DFT results

When GdPb3 (R-3m) is calculated with HISS, the average DOS within approximately ±0.4 eV of the Fermi level is 0.517 states/eV per atom, the spin polarisation in the vicinity of the Fermi level is 5.28 % and the largest atomic spin magnetic moment is 7.193 μ_B.

When Mg8Sr3Er (P-4m2) is calculated with r2SCAN+SOC (remark: doubtful), the average DOS within approximately ±0.4 eV of the Fermi level is 0.855 states/eV per atom.

When LaRu2Si2N (I4/mmm) is calculated with HISS+SOC, the average DOS within approximately ±0.4 eV of the Fermi level is 0.156 states/eV per atom.

We ran r2SCAN on Ba2NiSbO6 (Fm-3m) and found that its average DOS within approximately ±0.4 eV of the Fermi level is 0.177 states/eV per atom.